When Ta5W3 (space group Cmmm, orthorhombic) is calculated with EAM (force field), the G_H is 92.17 GPa, the E_Hill is 243.9 GPa, the polycrystalline Poisson's ratio ν (Hill average) is 0.323, the polycrystalline longitudinal elastic wave velocity v_l is 4.463 km/s, the transverse sound velocity v_t of the polycrystalline aggregate is 2.281 km/s and the elastic-constant Debye temperature T_D is 295.5 K.
We ran DFT-PBEsol on TiNbNi8Ga2 (space group P-1) and found that its G_H is 68.66 GPa, its E_Hill is 184.9 GPa, its highest phonon frequency at q = 0 for the cell used in the calculation is 330.5 cm⁻¹, its excess enthalpy over a mechanical mixture of C2/m TiNi4Ga and C2/m NbNi4Ga is -0.479 meV atom⁻¹, its polycrystalline Poisson's ratio ν (Hill average) is 0.347 and its polycrystalline longitudinal elastic wave velocity v_l is 5.771 km/s.
When MgZnGa (space group F-43m) is calculated with PET-OMAD-S (machine-learned potential), the G_H is 25.47 GPa, the E_Hill is 66.49 GPa, the elastic modulus C11 is 83.96 GPa, the elastic modulus C12 is 43.42 GPa, the elastic modulus C44 is 29.67 GPa and the polycrystalline Poisson's ratio ν (Hill average) is 0.305.
When FeCo2Sn4 (space group I4/mmm, tetragonal) is calculated with MACE-MPA-0 (machine-learned potential), the G_H is 25.06 GPa, the E_Hill is 67.69 GPa, the elastic modulus C11 is 121.5 GPa, the elastic modulus C12 is 48.12 GPa, the elastic modulus C13 is 53.56 GPa and the elastic modulus C33 is 126.9 GPa.
When RbTlGe2Cl6 (space group R3, rhombohedral) is calculated with PET-OMAD-S (machine-learned potential), the G_H is 4.01 GPa, the E_Hill is 10.66 GPa, the elastic modulus C11 is 14.37 GPa, the elastic modulus C12 is 8.81 GPa, the elastic modulus C13 is 7.73 GPa and the elastic modulus C33 is 15.45 GPa.
We ran SevenNet-0 (machine-learned potential) on CaSc2ZrO6 (space group R-3, rhombohedral) and found that its G_H is 51.52 GPa, its E_Hill is 130.1 GPa, its elastic modulus C11 is 246.4 GPa, its elastic modulus C12 is 91.47 GPa, its elastic modulus C13 is 35.43 GPa and its elastic modulus C33 is 103.4 GPa.
We ran rVV10 on ZnAsI (space group Cmcm, orthorhombic) and found that its G_H is 12.91 GPa, its E_Hill is 33.36 GPa and its polycrystalline Poisson's ratio ν (Hill average) is 0.292.
When Nb2Ti3Mn (space group R-3m, rhombohedral) is calculated with SevenNet-l3i5 (machine-learned potential) (remark: doubtful: it relaxed to a cell whose proportions differ from the given one's by over 8%), the G_H is 29.53 GPa, the E_Hill is 82.84 GPa, the elastic modulus C11 is 177.8 GPa, the elastic modulus C12 is 104.0 GPa, the elastic modulus C13 is 135.3 GPa and the elastic modulus C33 is 191.5 GPa.